Computed values

Sr2NH [No. 164]; vdW-DF-cx; volume: 19.3 Å³/atom
Ca2SrSe3 [No. 164]; GGA-PBEsol; hole mass (harmonic mean over directions): 0.382 m_e; shear modulus (Hill average): 32.38 GPa; Young's modulus (Hill average): 79.80 GPa; elastic constant C11: 89.89 GPa; elastic constant C12: 25.61 GPa
GaIn3N2As2 [No. 8], (010) biaxial strain, ε = +0.5%; PET-MAD-S 1.6+D3(BJ) (machine-learned potential); lowest optical phonon at the zone centre (negative if imaginary): 54.62 cm⁻¹
CoIrNb [No. 194], pressure: 8 GPa; HSE; lowest optical phonon at the zone centre (negative if imaginary): 130.8 cm⁻¹
LiBGeO4 [No. 82], cell parameters taken from LiBSiO4; HSE; theoretical smallest direct gap: 7.357 eV
ZrZn5 [Cmmm]; HISS; density of states within about 0.2 eV of the Fermi level: 0.297 states/eV per atom; shear modulus (Hill average): 56.64 GPa; Young's modulus (Hill average): 141.8 GPa; Poisson's ratio (Hill average): 0.252; longitudinal speed of sound in a polycrystal: 4.855 km/s; transverse speed of sound in a polycrystal: 2.797 km/s
Al2CaAs2 [No. 166]; r2SCAN+D4; hole mass (harmonic mean over directions): 0.196 m_e
ScAg2BO4 [No. 82], +3.6% [100]/[001] shear strain; r²SCAN; energy relative to the unstrained cell: 0.824 meV/atom; shear stress: 0.690 GPa